Calculated properties

Formula	Symmetry	System	Method	Remark	Result
Ni2Si	Pnma	randomly placed Ni atoms on Si sites, 12.0 per 100 lattice sites, or 36% of the Si sites, begun with parallel moments	DFT (PBEsol)	a cell changed shape, which a film might not allow	density of states at the Fermi level 0.84 states/(eV atom)
thermal ALD of Rh on Rh(100) from Rh(C2H4)2(acac), then O3, then H2	-	doses: 10 Pa for 2 s then 100 Pa for 10 s then 100 Pa for 10 s, with 5 s purges, acac: acetylacetonate	a mean-field microkinetic model on optB88-vdW//rev-vdW-DF2 (worse than guessing on published processes)	this model missed its lab check; the model has no sink for the precursor's carbon, so any that stays limits growth; saturation is unsure, as dense layers rebuild the surface	bottom of the ALD process temperature window, scan of 50–400 °C 100 °C
α-cristobalite SiO2(101) with 4.9 single silanols per nm²	-	band of the O-H stretch of weakly hydrogen-bonded OH bonded to Si (one mode per cell) at the reacting site before the step O-Ru(C5H5)(CO)2* + H2O → O-Ru(OH)(CO)2* + CpH (earlier: RuCpEt(CO)2 binds at O-H and loses Et as C2H6), 1.6 nm² cell	r2SCAN+rVV10	-	⟨d⟩ of the stretching bonds 0.961 Å; Cartesian spring constant between the bonded atoms along the internuclear axis 50.0 eV/Å²; H···O hydrogen-bond length 2.29 Å
otherwise bare β2(2×4)-reconstructed GaAs(001) surface	-	reaction SH* → S* + H* (decomposition of an adsorbed fragment; the group's H moves to a surface As atom that is three or more bonds from its site, and its S atom bonds to a surface Ga atom that is two bonds from its site) at a threefold atom at the trench's edge and the dimer atom that it bears (Ga-SH and As-H), 2.55 nm² cell	rev-vdW-DF2//r2SCAN+rVV10	r2SCAN+rVV10 missed its lab check on barriers	activation energy 0.83 eV; reverse activation energy 0.12 eV
α-Al2O3	-	Rh_i center, charge +2, spin 1/2, about Ci symmetry, nucleus: Al with 6 O at 1.82 to 1.99 Å, 3.73 Å from the atom with the most spin, mean of 2 alike	DD-PBE0 on HSE06 geometries	the isotropic part lacks core polarization	isotropic ²⁷Al HFCC 6.19 MHz; b(²⁷Al) = (A_∥ − A_iso)/2 1.07 MHz
bare CoSi2(111), ending in a Si-Co-Si trilayer	-	ordered monolayer of the phosphonic acid C12H27O3P (R-PO(OH)2 → RPO3H* + ½ H2, R = dodecyl), 3.28 molecules per nm², 2 per cell	BEEF-vdW on rev-vdW-DF2 geometries	this kind of calculation missed its lab check; such changes were mostly too negative	work function shift ΔΦ on coating -1.11 eV
TiSi2	Cmcm	C49 structure, axes a < c < b, in tension along [010], other stresses relaxed	DFT (PBEsol)	not checked against measurements	engineering strain corresponding to the ideal tensile strength 25 %
amorphous InGaZnO4 with 6.9 OH per nm²	-	reaction O-SiH2Cl* + H2O → O-SiH2(OH)* + HCl (co-reactant's ligand exchange; following O-H* + SiH2Cl2 → O-SiH2Cl* + HCl; the grafted Si is bonded to one O of the surface), 1.16 nm² cell	HSE06-D3(BJ)//r2SCAN+rVV10	r2SCAN+rVV10 missed its lab check on barriers; one patch of a glass that a learned potential made; other bonds change too; the saddle covers only part of the step	activation energy from the adsorbed state 1.20 eV; transition-state energy relative to the separated reactants 0.47 eV; reverse barrier from an intermediate 1.10 eV
clean Co(0001)	-	C atom (in C2H5N; bonded to 3 H and N) of the adsorbed product of the step NMe2* → MeN=CH2* + H* (earlier: NMe2 is adsorbed alone), coverage 1.19 per nm²	r2SCAN ΔSCF on r2SCAN+rVV10 geometries	not checked against measurements; the product may have lower forms	core-level C 1s binding-energy shift (relative to C bonded to 3 H and N in gaseous HNMe2, after adding the adsorbate-free surface's work function) -0.97 eV; initial-state part of the C 1s shift (relative to C bonded to 3 H and N in gaseous HNMe2, after adding the adsorbate-free surface's work function) 1.64 eV; final-state (screening) part of the C 1s shift (relative to C bonded to 3 H and N in gaseous HNMe2, after adding the adsorbate-free surface's work function) -2.61 eV
BP (F-43m) with a substitutional sulfur concentration of 2.7×10²¹ cm⁻³ (6.25% of the phosphorus sublattice)	-	periodic array of neutral dopants, at the undoped r2SCAN lattice	r2SCAN meta-GGA	the same calculation in HSE06 missed its lab check	SOC-induced change in the optical effective mass (undoped host, rigid-band approximation, same electron concentration) 0.0 %
alpha-Ge	-	Bi_Ge-B_Ge complex, at the measured lattice, charge 0, C3v symmetry, local vibrational mode: the 2nd highest of 2	r2SCAN meta-GGA	-	kinetic energy distribution (KED) fraction for the B atom in the defect 0.95; angle of the mode eigenvector to a ⟨111⟩ axis at the defect's boron atom 0 °
Mn at the Σ7 (321)[-111] symmetric tilt grain boundary in bcc Mo	-	substituting for Mo, 1.08 solute atoms per nm²	LDA + Landauer transport	the same calculation in r2SCAN missed its lab check on pure metals' clean boundaries; the functionals differ widely on the added resistance; what a magnetic solute adds depends strongly on the functional; the functionals differ on the solute's moment; may not be converged; its magnetic state is unsure	ΔRA relative to the clean boundary 0.001 fΩ m²; RA 0.729 fΩ m²; mean electron reflection probability 47.6 %; ballistic Landauer conductance per unit area 0.6538 ×10¹⁵ S/m²
CH3 adsorbed on Al-terminated Al3Ta(110) precovered with 2.9 C2H5 per nm²	-	1.4 nm² cell	r2SCAN+rVV10//rev-vdW-DF2	the same calculation in rev-vdW-DF2 missed its lab check on clean surfaces	adsorption energy E_ads (negative = bound) -1.75 eV; adsorption energy difference from the bare surface (positive if weaker) 0.19 eV
transition state for conversion of BCl(NH2)2 and NH3 into B(NH2)3 and HCl by homogeneous vapor-phase protonolysis	-	singlet path	ωB97X-D3(BJ)	-	B-Cl distance (breaking bond) 2.53 Å; Mayer bond index of the breaking B···Cl bond 0.54; H-N distance (breaking bond) 1.05 Å; Mayer bond index of the breaking H···N bond 0.83; interatomic distance R(B-N) of the incipient bond 1.58 Å; Mayer's bond order for the nascent boron-nitrogen bond 0.90
attack of aqueous F⁻, accompanied by NH4⁺, on SiGe (modeled by the SiH(GeH3)(OH)-GeH3 cluster) with rupture of the Si–Ge bond	-	3 further explicit waters, etchant at 1 mol/L, its parts already together, associative path	PBE0-D3(BJ)/SMD//B3LYP-D4	this method missed its lab check; the change with temperature is unreliable; ωB97M-V's barriers for Ge and SiGe are far above those from measured etch rates	base-10 logarithm of the per-bond Eyring rate in s⁻¹ at 80 °C and a pre-associated etchant concentration of 1 mol L⁻¹ 3.8
the gas-phase oxidative addition RhCl(CO) + PH3 → RhH(PH2)Cl(CO)	-	-	ωB97M-V//ωB97X-D3(BJ)	this method missed its lab check on activation energies	ΔH‡(298 K) relative to separated reactants on the triplet surface 14.7 kJ/mol
amorphous oxide with a metal composition of In:Ga:Zn = 3:1:2	-	H atom (neighbours In at 1.83 Å (which has 4 O), Zn at 1.99 Å (4 O); nearest O at 2.49 and 2.53 Å) at an O vacancy with one H 2.8 Å away (charge -1; as H on metal; the missing O was bonded to 1 In, 1 Ga and 2 Zn; the metals nearest to the vacant site are Ga at 1.5 Å, In at 1.8 Å, Zn at 2.7 Å, Zn at 2.9 Å and Zn at 3.0 Å)	r2SCAN meta-GGA	such values missed their lab check, which had only other elements; a learned potential made the glass; it may ionize in a larger cell; metals trap two of the electrons, and in HSE06 such forms are almost never as stable as charge +1	quadrupolar coupling C_Q(²H) 0.040 MHz; asymmetry parameter η of the electric field gradient tensor 0.51
AlCl3 on Al/Ir-terminated IrAl(110) with 7.8 preadsorbed Cl atoms/nm²	-	1.02 nm² cell	r2SCAN+rVV10//rev-vdW-DF2	the same calculation in rev-vdW-DF2 missed its lab check on clean surfaces; an adsorbed state may be short-lived; it may split as it lands	adsorption energy E_ads (negative = bound) 0.52 eV; adsorption energy difference from the bare surface (positive if weaker) 2.81 eV
gaseous GeCl2(PMe3)	-	name: dichloro(trimethylphosphine)germanium	binary-encounter-Bethe (BEB) theory on G0W0 levels//ωB97X-D3(BJ)	not checked against measurements	70 eV total electron ionisation (EI) cross-section 24.6 Å²; 100 eV total electron ionisation (EI) cross-section 23.2 Å²; 200 eV total electron ionisation (EI) cross-section 17.5 Å²; 500 eV total electron ionisation (EI) cross-section 9.91 Å²; 1000 eV total electron ionisation (EI) cross-section 5.91 Å²
hexagonal La2O3	-	Sc_La center, charge -1, spin 1/2, about Cs symmetry, nucleus: La with 7 O at 2.39 to 2.84 Å, 3.75 Å from the atom with the most spin, mean of 2 alike	r2SCAN on HSE06 geometries	hardly checked against measurements for such a metal; the cell is far too small for this state; the orbital term is left out, and may be large; the isotropic part lacks core polarization	isotropic HFCC for lanthanum-139 4.71 MHz; anisotropic ¹³⁹La hyperfine coupling constant b (A∥ = a + 2b) 5.93 MHz
otherwise clean Si0.5Ge0.5(001)-2×1, strained to the lattice of Si (−2.0%)	-	reaction Si2H5* → SiH2* + SiH3* (decomposition of an adsorbed fragment; the group's SiH3 moves to a surface Si atom that is two bonds from its site, and its Si atom bonds to a surface Ge atom that is two bonds from its site) at the two atoms of one dimer (Si-Si2H5 and Si-H), 2.36 nm² cell	RPBE//r2SCAN+rVV10	r2SCAN+rVV10 missed its lab check on barriers; a lower path may exist; one random arrangement of the alloy; the reference surface isn't in its lowest form	activation barrier, largest rise from a minimum to a saddle 1.89 eV
thermal ALD cycle RuH2(PF3)4/purge/O2/purge/H2/purge for Ru growth on Ru(0001)	-	doses: 10 Pa for 2 s then 100 Pa for 10 s then 100 Pa for 10 s, with 5 s purges	a mean-field microkinetic model on optB88-vdW//rev-vdW-DF2 (worse than guessing on published processes)	this model missed its lab check; unlimited, CVD-like growth from an endless supply of gas	net Ru growth per cycle at 200 °C 0.31 atoms/nm²; net Ru growth per cycle at 300 °C 0.68 atoms/nm²
the reaction Hf(N(CH3)2)4(NH2)* → Hf(N(CH3)2)4* + NH2* on Hf/N-terminated HfN(100)	-	-	optB88-vdW//rev-vdW-DF2	this method puts whole depositions too far uphill	reaction energy with each species adsorbed separately 0.62 eV
wurtzite GaN	P63mc	V_Ga-Fe_Ga complex, net spin 3 μB at charge +1 and 2 μB at charge 0	HSE06 hybrid DFT	the spin is unsure; may be a broken-symmetry spin state; the carrier changes its orbital on the way; such barriers missed their lab check, and real ones can be far lower	Marcus hole-capture barrier, q = 0 0.06 eV
MgSiO3 in non-crystalline form	-	one He atom, at one cell's bottleneck, in a ring of 2 Mg, 3 Si and 5 O atoms, centred 1.82 Å from the nearest atom of the undisturbed glass, closest contact He to Mg 1.88 Å	transition-state theory on r2SCAN+rVV10	not checked against measurements; a learned potential made the glass; uncertain by an order of magnitude or more; a real film may be far more permeable	decadic logarithm of the gas permeability coefficient in mol·m⁻¹·s⁻¹·Pa⁻¹ for that cell at infinite dilution and 25 °C -27.0; decadic logarithm of the gas permeability coefficient in mol·m⁻¹·s⁻¹·Pa⁻¹ for that cell at infinite dilution and 200 °C -22.0; decadic logarithm of the gas permeability coefficient in mol·m⁻¹·s⁻¹·Pa⁻¹ for that cell at infinite dilution and 400 °C -19.4; decadic logarithm of the gas permeability coefficient in mol·m⁻¹·s⁻¹·Pa⁻¹ for that cell at infinite dilution and 900 °C -16.9
near-interface Ge dangling-bond defect in HfO2/Ge(001) (three Ge neighbors) after substitution of B for the undercoordinated atom	-	0.6 Å into the Ge from interface 2, the lower (001) face of Ge against HfO2	HISS	one site in one model; not checked against measurements	passivation reaction energy (negative if exothermic) exchanging atoms with α-rhombohedral B and Ge (Fermi level at mid-gap of Ge) 1.43 eV
amorphous Ga-Zn oxide (Ga:Zn = 1:2)	-	Zn atom (bonded to 4 O; 3.29 Å from the defect) at interstitial H (charge -1; as H on metal; nearest metals Zn at 1.6 Å, Zn at 2.0 Å, Zn at 2.7 Å, Zn at 2.9 Å and Zn at 3.0 Å)	HSE06 on r2SCAN geometries	such values missed their lab check; a learned potential made the glass; usually not the lowest form at this charge; includes a lasting rearrangement of the glass	⁶⁷Zn quadrupolar coupling constant C_Q 22.6 MHz
HfZrO4	Pc	Sc on Hf's site next to W on Hf's site, polar orthorhombic phase, Hf and Zr in alternate (001) planes, charge 0, spin 1/2, about C1 symmetry, nucleus: W with 7 O at 1.94 to 2.23 Å, part of the defect and with the most spin	HSE06 hybrid DFT	transition-metal guests' couplings missed their lab check; much of the isotropic part may be the PAW potential's error; the PAW potential made test molecules' isotropic parts too large; the orbital term is left out, and may be large; the isotropic part lacks core polarization; in a test radical the isotropic part was over 25% off the all-electron value	tungsten-183 principal hyperfine parameter of least magnitude -125 MHz; intermediate-magnitude principal value of A(¹⁸³W) -158 MHz; ¹⁸³W principal hyperfine coupling constant of largest magnitude -248 MHz
an extra H atom in amorphous Ru70Ta30	-	mean over cells, at the highest saddle of the easiest endless path	r2SCAN meta-GGA	a learned potential made the glass	shortest H–host distance 1.71 Å; CN of H 3.3
a single Al adatom at an A step (with a square microfacet), with Ti in every second site of its edge, of Al(111)	-	-	transition-state theory on RPBE with PBEsol's prefactor	the same calculation in r2SCAN+rVV10 missed its lab check on barriers; the slab's magnetism may be an artefact; the added element's arrangement is assumed	hopping rate per path along the step edge, at its foot, at 25 °C 340 s⁻¹; hopping rate per path along the step edge, at its foot, at 100 °C 39000 s⁻¹; hopping rate per path along the step edge, at its foot, at 250 °C 8.8e+06 s⁻¹; hopping rate per path along the step edge, at its foot, at 400 °C 1.8e+08 s⁻¹
Y2Si2O7 in non-crystalline form	-	one Ne atom, at one cell's lowest site, centred 2.56 Å from the nearest atom of the undisturbed glass, closest contact Ne to O 2.64 Å, at rest	r2SCAN+rVV10	a learned potential made the glass	net Bader charge of the neon atom -0.04 e; Δr_max of the host atoms 0.13 Å; E_strain (glass) 0.02 eV
amorphous Ta2O5 with one added Y atom	-	Fermi level at mid-gap	HSE06 on r2SCAN geometries	not checked against measurements; a learned potential made the glass	energetically favored charge state 3 e